Calculated properties

Ca2LaYGa4Si4 [C2/m] by r2SCAN meta-GGA → D_calc 4.502 g/cm^3, mean NN distance 2.618 Å, lattice constant a 19.16 Å, length of lattice vector b 4.087 Å, unit-cell parameter c 7.086 Å, conventional unit cell angle β 111.6 °
SnGe3STeSe2 [Aem2] by PET-MAD-S 1.6 (machine-learned potential) (remark: doubtful: the cell's symmetry or starting geometry may have kept it from a lower structure) → formation enthalpy -0.17 eV/atom